* perrierite-type Sr4Ti5Si4O22 in C2/m, #12: DFT-r2SCAN Si rms displacement from equilibrium along a, ⟨u_a²⟩^(1/2), at 298 K 0.063 angstrom, root-mean-square displacement of silicon atoms along b at 298 K 0.064 angstrom, Si c-axis RMS displacement at 298 K 0.061 angstrom, O rms displacement from equilibrium along a, ⟨u_a²⟩^(1/2), at 298 K 0.088 angstrom, root-mean-square displacement of oxygen atoms along b at 298 K 0.083 angstrom, O c-axis RMS displacement at 298 K 0.083 angstrom
* Ca2Mg2CuP3 in P63/mmc, #194: DFT-r2SCAN P c-axis RMS displacement at 298 K 0.088 angstrom, root mean square atomic displacement (P, ⊥ c, 298 K) 0.079 angstrom
* KZn4SbO7 in P63mc, #186: DFT-r2SCAN K c-axis RMS displacement at 298 K 0.125 angstrom, root mean square atomic displacement (K, ⊥ c, 298 K) 0.130 angstrom, Zn c-axis RMS displacement at 298 K 0.084 angstrom, root mean square atomic displacement (Zn, ⊥ c, 298 K) 0.082 angstrom, Sb c-axis RMS displacement at 298 K 0.060 angstrom, root mean square atomic displacement (Sb, ⊥ c, 298 K) 0.061 angstrom
* LiPrO2 in P21/c, #14: DFT-r2SCAN Li rms displacement from equilibrium along a, ⟨u_a²⟩^(1/2), at 298 K 0.098 angstrom, root-mean-square displacement of lithium atoms along b at 298 K 0.090 angstrom, Li c-axis RMS displacement at 298 K 0.153 angstrom, Pr rms displacement from equilibrium along a, ⟨u_a²⟩^(1/2), at 298 K 0.066 angstrom, root-mean-square displacement of praseodymium atoms along b at 298 K 0.063 angstrom, Pr c-axis RMS displacement at 298 K 0.068 angstrom
* SrIr2P2 in P3221, #154: DFT-r2SCAN Sr c-axis RMS displacement at 298 K 0.079 angstrom, root mean square atomic displacement (Sr, ⊥ c, 298 K) 0.085 angstrom, Ir c-axis RMS displacement at 298 K 0.059 angstrom, root mean square atomic displacement (Ir, ⊥ c, 298 K) 0.066 angstrom, P c-axis RMS displacement at 298 K 0.066 angstrom, root mean square atomic displacement (P, ⊥ c, 298 K) 0.069 angstrom
* Na2MnGe2Se6 in I4/mcm, #140: r²SCAN+rVV10 Se c-axis RMS displacement at 298 K 0.126 angstrom, root mean square atomic displacement (Se, ⊥ c, 298 K) 0.147 angstrom
* Ba2MgAsP in Cmc21, #36: r²SCAN+rVV10 As rms displacement from equilibrium along a, ⟨u_a²⟩^(1/2), at 298 K 0.094 angstrom, root-mean-square displacement of arsenic atoms along b at 298 K 0.104 angstrom, As c-axis RMS displacement at 298 K 0.095 angstrom, P rms displacement from equilibrium along a, ⟨u_a²⟩^(1/2), at 298 K 0.091 angstrom, root-mean-square displacement of phosphorus atoms along b at 298 K 0.104 angstrom, P c-axis RMS displacement at 298 K 0.112 angstrom
* Ba2AgF8 in Immm, #71: DFT-r2SCAN Ag rms displacement from equilibrium along a, ⟨u_a²⟩^(1/2), at 298 K 0.107 angstrom, root-mean-square displacement of silver atoms along b at 298 K 0.094 angstrom, Ag c-axis RMS displacement at 298 K 0.100 angstrom, Ba rms displacement from equilibrium along a, ⟨u_a²⟩^(1/2), at 298 K 0.100 angstrom, root-mean-square displacement of barium atoms along b at 298 K 0.097 angstrom, Ba c-axis RMS displacement at 298 K 0.109 angstrom
* GeSiSe3 in C2/m, #12: r²SCAN+rVV10 Ge rms displacement from equilibrium along a, ⟨u_a²⟩^(1/2), at 298 K 0.128 angstrom, root-mean-square displacement of germanium atoms along b at 298 K 0.140 angstrom, Ge c-axis RMS displacement at 298 K 0.155 angstrom, Si rms displacement from equilibrium along a, ⟨u_a²⟩^(1/2), at 298 K 0.106 angstrom, root-mean-square displacement of silicon atoms along b at 298 K 0.096 angstrom, Si c-axis RMS displacement at 298 K 0.127 angstrom
* ScCrV2O6 in P1, #1: r²SCAN+U Sc rms displacement from equilibrium along a, ⟨u_a²⟩^(1/2), at 298 K 0.064 angstrom, root-mean-square displacement of scandium atoms along b at 298 K 0.063 angstrom, Sc c-axis RMS displacement at 298 K 0.065 angstrom, Cr rms displacement from equilibrium along a, ⟨u_a²⟩^(1/2), at 298 K 0.057 angstrom, root-mean-square displacement of chromium atoms along b at 298 K 0.057 angstrom, Cr c-axis RMS displacement at 298 K 0.057 angstrom
* MnHC2O3 in P21/c, #14: DFT-r2SCAN Mn rms displacement from equilibrium along a, ⟨u_a²⟩^(1/2), at 298 K 0.109 angstrom, root-mean-square displacement of manganese atoms along b at 298 K 0.095 angstrom, Mn c-axis RMS displacement at 298 K 0.121 angstrom, H rms displacement from equilibrium along a, ⟨u_a²⟩^(1/2), at 298 K 0.194 angstrom, root-mean-square displacement of hydrogen atoms along b at 298 K 0.168 angstrom, H c-axis RMS displacement at 298 K 0.145 angstrom
* CaZnAsF in P4/nmm, #129: DFT-r2SCAN F c-axis RMS displacement at 298 K 0.104 angstrom, root mean square atomic displacement (F, ⊥ c, 298 K) 0.099 angstrom